Computed values

formula & system & method & remark & result \\
\hline
uncovered, distorted (100) face of TaN in its cubic phase & C atom (bonded to 3 H and Si; one of 3 alike) of intact adsorbed SiMe3(NMe2), adsorbate coverage of 0.65 per nm² & RPBE ΔSCF on r²SCAN+rVV10 geometries & not checked against measurements; the thin slab distorts; the surface is metastable, as it has a lower form; the slab is probably too thin, so it may be 0.4 eV off; at best metastable, as a reacted form is lower; the hole is probably overscreened in this small cell & C 1s core-level shift vs. C bound to 3 H and Si in gas-phase DMATMS after adding the work function of the adsorbate-free surface -1.09 eV \\
bare Ru(0001) & C atom (in C9H9O3Ru; bonded to 2 H, C and Ru, and to Ru of the surface) of the adsorbed product of the step Ru(dmbd)(CO)3 → C9H9O3Ru* + H* (Ru(dmbd)(CO)3 dissociates at a C-H bond of one of the diene's methyls; dmbd = 2,3-dimethylbutadiene), coverage 0.99 per nm² & RPBE ΔSCF on r²SCAN+rVV10 geometries & not checked against measurements; the product may have lower forms & core-level C 1s binding-energy shift (relative to C bonded to 2 H, C and Ru in gaseous Ru(dmbd)(CO)3, after adding the adsorbate-free surface's work function) -0.78 eV \\
bare, unpassivated (101̄0) AlN & C atom (in CH3; bonded to 3 H, and to Al of the surface) of reacted AlMe2Cl (split into CH3AlCl (on Al and N) and CH3 (on Al)), adsorbate coverage of 1.08 per nm² & PBEsol ΔSCF on r²SCAN+rVV10 geometries & not checked against measurements; other products may be lower & C 1s binding energy shift relative to C bonded to 3 H and Al in gas-phase AlMe2Cl -2.37 eV \\
bare, unpassivated (110) GaAs & C atom (in CH3; bonded to 3 H, and to Ga of the surface) of reacted GaMe3 (split into C2H6Ga (on As) and CH3 (on Ga)), adsorbate coverage of 0.74 per nm² & r²SCAN ΔSCF on r²SCAN+rVV10 geometries & not checked against measurements; other products may be lower & C 1s core-level shift (CLS) referenced to C with 3 H and one Ga as bonded neighbors in the free TMGa molecule -1.55 eV; initial-state part of the C 1s shift (relative to C bonded to 3 H and Ga in gaseous GaMe3) 0.45 eV; final-state (screening) part of the C 1s shift (relative to C bonded to 3 H and Ga in gaseous GaMe3) -2.00 eV \\